HSE gives AlNbHf₂C₄ (space group Pmmm, orthorhombic) (remark: doubtful: it includes the strain energy of another functional's geometry) a formation enthalpy of -0.57 eV atom⁻¹.
r²SCAN predicts that Ag₂BaP₄ (space group Fddd, orthorhombic) has a formation enthalpy of -0.37 eV atom⁻¹.
r²SCAN gives ScInPbCl6 (space group P312) a formation enthalpy of -1.76 eV atom⁻¹.
r²SCAN predicts that Pb2SiC3 (space group P3m1) has a formation enthalpy of 1.14 eV atom⁻¹.
HSE predicts that Zn₂Pt₃Sb (space group P3̄m1, trigonal) (remark: doubtful: it relaxed to a cell whose proportions differ from the given one's by over 8%) has a formation enthalpy of -0.47 eV atom⁻¹.
TM gives Heusler MnCo2Sb (space group Fm-3m) a formation enthalpy of -0.26 eV atom⁻¹.
HSE predicts that Ga₂W₅Hf (space group P4̄m2, tetragonal) has a formation enthalpy of 0.05 eV atom⁻¹.
r²SCAN predicts that InTlCaBr₃Cl (space group Cm, monoclinic) has a formation enthalpy of -1.63 eV atom⁻¹.
PET-OMat-S (machine-learned potential) predicts that CsRbTlInTe2 (space group Pm) has a formation enthalpy of -0.64 eV atom⁻¹.
HSE predicts that Sn₆Si₃Ge (space group R3m, rhombohedral) has a formation enthalpy of 0.12 eV atom⁻¹.
r²SCAN gives Ir3Ga2B (space group Pmm2) a formation enthalpy of -0.37 eV atom⁻¹.
LAK predicts that HfSi₃CGe₃ (space group Pmm2, orthorhombic) has a formation enthalpy of 0.12 eV atom⁻¹.